formula & symmetry & case & functional & average volume per atom [Å^3/atom] \\
\hline
Sr$_3$CuFe$_2$O$_6$ & P4/mmm & biaxially strained by -0.8% in the (001) plane & PET-OMat-S (machine-learned potential) & 13.9 \\